Calculated properties

We ran AK13 on AlAsO4 in Cmcm and found that its direction-averaged optical dielectric constant is 3.002 and its directionally averaged long-wavelength refractive index is 1.732. Experimentally, AlAsO4 (trigonal, P3121) has a refractive index of 1.596 (at 589.6 nm).
We ran GGA-PBEsol on Sr2PbO4 in Cmce and found that its direction-averaged optical dielectric constant is 4.734 and its directionally averaged long-wavelength refractive index is 2.176.
When Cd5OS4 in I-4m2 is calculated with GGA-PBEsol (remark: doubtful), the direction-averaged optical dielectric constant is 7.884 and the directionally averaged long-wavelength refractive index is 2.808.
We ran GGA-PBEsol on In$_{2}$Al$_{3}$PAs$_{4}$ in Imm2 (+3% equibiaxial strain in (001), other strain components zero) (remark: doubtful) and found that its direction-averaged optical dielectric constant is 12.15 and its directionally averaged long-wavelength refractive index is 3.485.
We ran GGA-PBEsol on CsMg$_{2}$I$_{5}$ in C2 and found that its direction-averaged optical dielectric constant is 3.491 and its directionally averaged long-wavelength refractive index is 1.869.
We ran GGA-PBEsol on BeHgGeSe$_{4}$ in I-4 (remark: doubtful) and found that its direction-averaged optical dielectric constant is 10.02 and its directionally averaged long-wavelength refractive index is 3.165.
When δ-VPO$_{5}$ (under uniaxial strain of +1% in the [001] direction) is calculated with r²SCAN, the direction-averaged optical dielectric constant is 3.834, the directionally averaged long-wavelength refractive index is 1.958 and the Δn (n$_{e}$ − n$_{o}$) is 0.174.
When MgCd$_{3}$TeSe$_{3}$ in R3m is calculated with GGA-PBEsol (remark: doubtful), the direction-averaged optical dielectric constant is 7.294 and the directionally averaged long-wavelength refractive index is 2.701.
When CuNbO$_{3}$ in P2$_{1}$/c is calculated with GGA-PBEsol (remark: doubtful), the direction-averaged optical dielectric constant is 9.867 and the directionally averaged long-wavelength refractive index is 3.141.
When Ba2ZrO2Se2 in I4/mmm is calculated with GGA-PBEsol, the direction-averaged optical dielectric constant is 6.645 and the directionally averaged long-wavelength refractive index is 2.578.
We ran GGA-PBEsol on In2SnCl4 in C2/m (remark: doubtful) and found that its direction-averaged optical dielectric constant is 4.639 and its directionally averaged long-wavelength refractive index is 2.154.
We ran GGA-PBEsol on Ag$_{2}$PdF$_{3}$Br in Amm2 (remark: doubtful) and found that its direction-averaged optical dielectric constant is 4.846 and its directionally averaged long-wavelength refractive index is 2.201.
When BaAu2HfSe4 in I222 is calculated with GGA-PBEsol (remark: doubtful), the direction-averaged optical dielectric constant is 8.641 and the directionally averaged long-wavelength refractive index is 2.939.
We ran GGA-PBEsol on Ca$_{3}$OTe$_{2}$ in P-3m1 (remark: doubtful) and found that its direction-averaged optical dielectric constant is 6.843 and its directionally averaged long-wavelength refractive index is 2.616.
When SnMgSeTe in P63mc is calculated with AK13, the direction-averaged optical dielectric constant is 6.758, the directionally averaged long-wavelength refractive index is 2.600 and the Δn (n$_{e}$ − n$_{o}$) is -0.080.
We ran GGA-PBEsol on CdSr$_{2}$O$_{3}$ in C2/m and found that its direction-averaged optical dielectric constant is 4.568 and its directionally averaged long-wavelength refractive index is 2.137.